Simulation summary

P21/c Hf0.5Zr0.5O2 with 12.5% of the cations replaced by Lu and 12.5% by Ta, zero pressure, one Hf12Zr12Lu4Ta4O64 SQS | HSE06 | mean static permittivity (at fixed strain) 18.7 | lowest principal static permittivity (at fixed strain) 15.5 | middle principal static permittivity (at fixed strain) 19.3 | highest principal static permittivity (at fixed strain) 21.2
Sc:ZrO2, monoclinic P21/c, with Sc on 6.25% of cation sites, compensating V_O on 1.56% and uncompensated V_O on 3.12% of O sites, zero pressure, one Zr30Sc2O61 SQS | HSE06 (remark: not checked against measurements) | mean static permittivity (at fixed strain) 19.1 | mean optical permittivity 4.93 | lowest principal static permittivity (at fixed strain) 16.6 | middle principal static permittivity (at fixed strain) 19.7 | highest principal static permittivity (at fixed strain) 21.1
scandium-doped tetragonal HfO2 (space group P42/nmc) with Sc on 6.25% of its cation sites and compensating vacancies on 1.56% of its O sites, in-plane lattice fixed to the polar phase's (111) plane at -2% biaxial strain, most stable orientation of this phase, one Hf30Sc2O63 special quasirandom structure | PBEsol (remark: the same calculation in r2SCAN+rVV10 missed its lab check; the tetragonal cell is distorted, and is tetragonal only on average) | mean static permittivity (at fixed strain) 37.1 | static permittivity normal to the film (at fixed strain, with its fourfold axis at about 55° to the film's normal) 37.7 | lowest principal static permittivity (at fixed strain) 19.2 | middle principal static permittivity (at fixed strain) 43.6 | highest principal static permittivity (at fixed strain) 48.6
Ruddlesden-Popper Ba3Zr2O7, (001) film at 0% biaxial strain, space group Cmcm, the ideal Ruddlesden-Popper cell's axes a ≤ b, single domain at 0 K and fixed strain | PBEsol (remark: not checked against measurements; functionals give different space groups) | mean static permittivity 43.8 | static permittivity normal to the film 25.7 | static permittivity along a 52.9 | static permittivity along b 52.9 | static permittivity along c 25.7